First-principles data

Compound  Space group  Method  Lowest zone-center optical phonon frequency (negative if imaginary) [1/cm]  Phonon-induced electrical resistivity parallel to the basal plane at 300 K [μΩ·cm]  c-axis electron-phonon resistivity at 300 K [μΩ·cm]  Electron-phonon coupling strength λ  Electron MFP at 300 K [nm]
AgGaPdPt  P4mm  PBEsol  83.18  5.053  3.796  0.180  27.79